Simulation summary

wurtzite AlN [P63mc], B on Al's site next to Ge on Al's site, charge 0, spin 1/2, about C1 symmetry, nucleus: Al with 4 N at 1.88 to 1.90 Å, 6.12 Å from the atom with the most spin; HSE (remark: this charge is never the stable one; rough, as it's sensitive to the k-mesh; the isotropic part lacks core polarization); smallest-magnitude principal value of the ²⁷Al hyperfine tensor: 36.5 MHz; intermediate-magnitude principal value of the ²⁷Al hyperfine tensor: 36.9 MHz; largest-magnitude principal value of the ²⁷Al hyperfine tensor: 40.0 MHz